DFT results

At the DFT-r2SCAN level, hydrogen in an interstitial position (Hᵢ) in zinc-blende aluminum arsenide (F4̄3m) (charge -1, C2v symmetry, atom: the defect's H, with 2 Al as neighbours) (remark: the cell may be too small) shows an angle between two H–Al bonds at the central hydrogen atom of 120 degrees.